{"formula": "Y2Si2O7 in non-crystalline form", "case": "one H2O molecule", "xc": "transition-state theory on PBE0-D3(BJ) on r²SCAN+rVV10 geometries", "remark": "not checked against measurements; a learned potential made the glass; may hold only below about 10^-6 Pa; for the intact gas, which may also react with the glass; uncertain by an order of magnitude or more; a real film may be far more permeable; in some cells the gas reacts beyond the saddle, or a lower path may be missing, or what the saddle joins is unconfirmed, or the barrier is only a lower bound for its path, or one of the path's saddles is unconfirmed, so the barrier may be too low, or the top is approximate, as no saddle converged", "log10 of the permeability in mol/(m s Pa) (dilute gas, 25 °C, median over 5 cells)": -36.9}
{"formula": "amorphous MgSiO3", "case": "one H2O molecule", "xc": "transition-state theory on r²SCAN+rVV10", "remark": "not checked against measurements; a learned potential made the glass; may hold only below about 10^-10 Pa; for the intact gas, which may also react with the glass; uncertain by an order of magnitude or more; a real film may be far more permeable; in some cells a lower path may be missing, or one of the path's saddles is unconfirmed, so the barrier may be too low, or the gas reacts beyond the saddle, or the top is approximate, as no saddle converged", "log10 of the permeability in mol/(m s Pa) (dilute gas, 25 °C, median over 5 cells)": -37.7}
{"formula": "Hf2Si2O5N2 in non-crystalline form", "case": "one triplet O2 molecule", "xc": "transition-state theory on PBE0-D3(BJ) on r²SCAN+rVV10 geometries", "remark": "not checked against measurements; a learned potential made the glass; the search can miss sites where the gas takes an electron or reacts; for the intact gas, which may also react with the glass; may be too low, as a cell with no path isn't counted; uncertain by an order of magnitude or more; a real film may be far more permeable; in some cells what the saddle joins is unconfirmed, or the gas is partly an ion, which semilocal DFT favours, or some of the gas's spin passes to the glass, or the top is approximate, as no saddle converged", "log10 of the permeability in mol/(m s Pa) (dilute gas, 25 °C, median over 4 cells)": -64.6, "log10 of the permeability in mol/(m s Pa) (dilute gas, 200 °C, median over 4 cells)": -46.6, "log10 of the permeability in mol/(m s Pa) (dilute gas, 400 °C, median over 4 cells)": -37.4, "log10 of the permeability in mol/(m s Pa) (dilute gas, 900 °C, median over 4 cells)": -27.9}
{"formula": "amorphous SiO2 of ordinary density, built by bond switching", "case": "one NO molecule, at one cell's bottleneck, in a ring of 7 Si and 7 O atoms, centred 2.37 Å from the nearest atom of the undisturbed glass, closest contact N to O 2.50 Å", "xc": "transition-state theory on r²SCAN+rVV10", "remark": "not checked against measurements; the glass is a bond-switching model; the search can miss sites where the gas takes an electron or reacts; one of the path's saddles is unconfirmed, so the barrier may be too low; uncertain by an order of magnitude or more; a real film may be far more permeable", "log10 of the permeability in mol/(m s Pa) (that cell's, dilute gas, 25 °C)": -21.0, "log10 of the permeability in mol/(m s Pa) (that cell's, dilute gas, 200 °C)": -19.0, "log10 of the permeability in mol/(m s Pa) (that cell's, dilute gas, 400 °C)": -17.9, "log10 of the permeability in mol/(m s Pa) (that cell's, dilute gas, 900 °C)": -16.6}
{"formula": "x = 1.75 composition of a-SiOₓ modeled by Si40O70", "case": "one H2O molecule, at one cell's bottleneck, in a ring of 10 Si and 9 O atoms, centred 2.03 Å from the nearest atom of the undisturbed glass, closest contact H to O 1.68 Å", "xc": "transition-state theory on r²SCAN+rVV10", "remark": "not checked against measurements; the glass is a bond-switching model; may hold only below about 10^3 Pa; uncertain by an order of magnitude or more; a real film may be far more permeable", "log10 of the permeability in mol/(m s Pa) (that cell's, dilute gas, 25 °C)": -21.4}
{"formula": "GeO2 in non-crystalline form", "case": "one H2O molecule, at one cell's bottleneck, centred 2.72 Å from the nearest atom of the undisturbed glass, closest contact H to O 1.99 Å", "xc": "transition-state theory on r²SCAN+rVV10", "remark": "not checked against measurements; a learned potential made the glass; may hold only below about 10^-1 Pa; what the saddle joins is unconfirmed; one of the path's saddles is unconfirmed, so the barrier may be too low; a lower path may be missing; uncertain by an order of magnitude or more; a real film may be far more permeable", "log10 of the permeability in mol/(m s Pa) (that cell's, dilute gas, 25 °C)": -10.7}
{"formula": "SnO2 in non-crystalline form", "case": "one H2 molecule, at one cell's bottleneck, in a ring of 4 Sn and 4 O atoms, centred 1.63 Å from the nearest atom of the undisturbed glass, closest contact H to O 1.95 Å", "xc": "transition-state theory on r²SCAN+rVV10", "remark": "not checked against measurements; a learned potential made the glass; for the intact gas, which may also react with the glass; a lower path may be missing; uncertain by an order of magnitude or more; a real film may be far more permeable", "log10 of the permeability in mol/(m s Pa) (that cell's, dilute gas, 25 °C)": -59.4, "log10 of the permeability in mol/(m s Pa) (that cell's, dilute gas, 200 °C)": -42.5, "log10 of the permeability in mol/(m s Pa) (that cell's, dilute gas, 400 °C)": -34.0}